1. Bi2 O5 Sr2 [P2₁/m]: r2SCAN G 28 GPa, modulus of elasticity in tension 71 GPa